| formula | symmetry | system | functional | remark | result |
|---|---|---|---|---|---|
| Co1 Cu4 | P-1 | - | revPBE | - | magnetization M 0.00 μ_B/atom |
| Mo1 S6 W2 | - | 2D form, -0.5% in-plane biaxial strain | PBE | doubtful | m_h* (harmonic average over directions) 0.466 m_0 |
| C4 Si3 Ta1 | P3m1 | - | r2SCAN | - | formation energy from the elements -0.22 eV per atom |
| Se1 Te1 Zr1 | - | 2D form, +3% in-plane biaxial strain | PBE | doubtful | conduction band minimum below the vacuum level 4.85 eV |